Computed values

formula; space group; system; theory; remark; result
Cu atom dissolved interstitially in amorphous Si3N4; -; mean over cells' lowest sites; r²SCAN; "not checked against measurements; a learned potential made the glass; the guest binds to a flaw of the glass in some cells; inside a band"; ε(2+/+) − E_v -0.09 eV
2% biaxially tensile-strained free-standing ML 2H-MoS2 containing one N_S defect; -; -; r2SCAN+rVV10 with spin–orbit coupling; such values missed their lab check; "ε(+/0) − E_v -0.14 eV; E_c − ε(+/0) 1.43 eV; (+1/0) transition level referenced to vacuum -6.15 eV; ε(0/-) − E_v 0.78 eV; E_c − ε(0/-) 0.51 eV; (0/-1) transition level referenced to vacuum -5.23 eV"
InGaZnO4; P2/m; Zn on Ga's site next to a vacancy of O, with its cations ordered, on the O site with 2 Ga + 2 Zn neighbours at a mean 1.99 Å, net spin 1 μB at charge 0 and 0 μB at charge -1; DD-r2SCAN; one charge is never the lowest (negative U); "ε(0/-) − E_v 3.56 eV; E_c − ε(0/-) 0.52 eV"
hexagonal La2O3; P-3m1, No. 164; Si-O pair (Si_La–O_i), in its lowest form at each charge; r²SCAN; "the pair may not be bound; not checked against measurements"; "ε(2+/+) − E_v 0.42 eV; pressure dependence of the (+2/+1) level above E_V, d(E_T − E_V)/dP 16 meV/GPa; pressure dependence of the (+2/+1) level depth below E_C, d(E_C − E_T)/dP -14 meV/GPa"
α-Si3N4; P31c, No. 159; Mg interstitial; HSE06; "a lower state may be missing; the host's gap may be too narrow; this method missed its lab check"; "ε(2+/0) − E_v 4.19 eV; E_c − ε(2+/0) 1.95 eV"
B3 AlSb; -; Mg incorporated on the Al sublattice; r2SCAN+rVV10 with HSE06 band edges + a hydrogenic model with r2SCAN's band mass; "spin-orbit coupling matters here, and is left out; this method missed its lab check"; "ε(0/-) − E_v 0.06 eV; E_c − ε(0/-) 1.70 eV"
β-Ga2O3; C2/m; Mg on Ga's site next to a vacancy of O, in its lowest form at each charge; HSE06; "its two charges lie on unlike sites or axes; not checked against measurements"; "ε(+/-) − E_v 3.03 eV; pressure dependence of the (+1/-1) level above E_V, d(E_T − E_V)/dP -23 meV/GPa; pressure dependence of the (+1/-1) level depth below E_C, d(E_C − E_T)/dP 69 meV/GPa"
extra Ca atom in amorphous SiOₓ with x = 1.5; -; mean over cells' lowest sites; PBEsol on r2SCAN geometries; "not checked against measurements; the glass is a bond-switching model"; ε(2+/+) − E_v 1.24 eV
wurtzite AlN; P63mc; Ru on Al's site, in its lowest form at each charge; HSE06; not checked against measurements; "ε(+/0) − E_v 2.78 eV; pressure dependence of the (+1/0) level above E_V, d(E_T − E_V)/dP 6 meV/GPa; pressure dependence of the (+1/0) level depth below E_C, d(E_C − E_T)/dP 38 meV/GPa"
substitutional Sb on the Se site in freestanding 2H-MoSe2 monolayer; -; -; r2SCAN+rVV10; such values missed their lab check; "ε(+/0) − E_v -0.20 eV; E_c − ε(+/0) 1.77 eV; (+1/0) transition level referenced to vacuum -5.78 eV; ε(0/-) − E_v 0.56 eV; E_c − ε(0/-) 1.01 eV; (0/-1) transition level referenced to vacuum -5.02 eV"
ordered Ga0.125Al0.875N; Cm, No. 8; H incorporated on the N sublattice, an ordered alloy, on the 4b site with 3 Al + 1 Ga neighbours at a mean 1.90 Å; DD-RSH-CAM; -; "ε(2+/0) − E_v 3.55 eV; E_c − ε(2+/0) 2.44 eV; ε(0/-) − E_v 5.11 eV; E_c − ε(0/-) 0.88 eV; ε(-/2-) − E_v 5.66 eV; E_c − ε(-/2-) 0.33 eV"
anosovite-type Ta3N5; -; B incorporated on the N sublattice, on the 4c site with 4 Ta neighbours at a mean 2.14 Å; HSE06; -; "ε(5+/2+) − E_v 1.76 eV; E_c − ε(5+/2+) 0.51 eV; ε(2+/0) − E_v 2.09 eV; E_c − ε(2+/0) 0.18 eV"
B4C; Cm, No. 8; Co interstitial; DD-RSH-CAM; "a lower state may be missing; less sure for a partly filled d or f shell; this method missed its lab check"; "ε(2+/+) − E_v 1.38 eV; E_c − ε(2+/+) 2.64 eV; ε(+/0) − E_v 2.47 eV; E_c − ε(+/0) 1.54 eV; ε(0/-) − E_v 3.53 eV; E_c − ε(0/-) 0.49 eV"
monoclinic ZrO2; -; Cr incorporated on the Zr sublattice; r2SCAN with HSE06 band edges; "less sure for a partly filled d or f shell; the host's gap may be too narrow; this method missed its lab check"; "ε(2+/+) − E_v 0.99 eV; E_c − ε(2+/+) 4.22 eV; ε(+/0) − E_v 1.32 eV; E_c − ε(+/0) 3.88 eV; ε(0/-) − E_v 1.92 eV; E_c − ε(0/-) 3.29 eV"
ZnTe; F-43m; Re on Zn's site; G₀W₀@r2SCAN + r2SCAN+rVV10 relaxation energies; "spin-orbit coupling matters here, and is left out; less sure for a partly filled d or f shell; not converged with the cell's size; not checked against measurements"; ε(+/0) − E_v 1.41 eV
4H-SiC; P63mc, No. 186; Ba incorporated on the C sublattice, on the 2b site with 4 Si neighbours at a mean 1.88 Å; r2SCAN with HSE06 band edges; "an unsure finite-size correction; the host's gap may be too narrow"; "ε(3+/2+) − E_v 1.06 eV; E_c − ε(3+/2+) 2.08 eV"